DFT results

| crystal | theory | V/N [A^3/atom] |
|---|---|---|
| orthorhombic calcium ferrate(IV) | r²SCAN | 11 |